Calculations on Hf_{Nb} in NbCo4Ni in F-43m (1/4 substitution) with AM05 (remark: doubtful) yield a total spin magnetic moment of the cell of 19 Bohr magnetons.